Formula; Space group; Case; Method; Remark; Result
P at the fcc Ir Σ5 (210)[001] symmetric tilt GB; -; solute swapped for an Ir atom 0.6 Å from the plane of the boundary, one per 0.83 nm² of boundary area; r2SCAN; "this method missed its lab check; the solute relaxes over 1 Å off that site"; energy of the segregated solute minus that of the solute on a substitutional site in bulk Ir -1.55 eV
atomic I adsorbed on Ru(0001) precovered with 1.3 dmbd per nm²; -; 1.59 nm² cell, dmbd: 2,3-dimethylbutadiene; rev-vdW-DF2; -; minimum adsorbate–surface I–Ru distance 2.70 Å
TiN (titanium nitride); Fm-3m; N adatom on the (100) surface, on unreconstructed stepped (501) with 10.5 Å terraces and step edges parallel to [010], one N every 8.4 Å along the step direction; r²SCAN+rVV10 on rescaled PBEsol geometries; this method missed its lab check; "step-edge binding energy E_b (most favourable terrace site to most favourable step site, positive for attraction to the step) 2.20 eV; ΔE_step per unit step length (N, terrace → step) -260 meV/Å; log10 enrichment factor of the preferred step site over the preferred terrace site from dilute-limit Boltzmann statistics at 25 °C 37.3; log10 enrichment factor of the preferred step site over the preferred terrace site from dilute-limit Boltzmann statistics at 200 °C 23.5; log10 enrichment factor of the preferred step site over the preferred terrace site from dilute-limit Boltzmann statistics at 400 °C 16.5"
vacant O site near the boundary between HfO2/SiO2 and a Si0.5Ge0.5(001) layer constrained to the in-plane Si lattice constant; -; 0.3 Å into the Si0.5Ge0.5 from interface 1, the upper (001) face of Si0.5Ge0.5 against SiO2, total charge +1, reaction: Si-H-Si → Si-Si + H on a nearby anion; HSE06 + transition-state theory with a kT/h prefactor; "one path at one site in one model; not checked against measurements"; "decadic logarithm of the forward rate constant in 1/s, corrected for zero-point energy, at 125 °C -14.0; decadic logarithm of the forward rate constant in 1/s, corrected for zero-point energy, at 400 °C -2.8"